Computed values

- *AlH2(CH2CHCH2) → *AlH2 + *CH2CHCH2 on the Al-terminated (100) facet of NiAl: optB88-vdW//rev-vdW-DF2 (remark: this method puts whole depositions too far uphill) reaction energy (each species adsorbed separately) -0.54 eV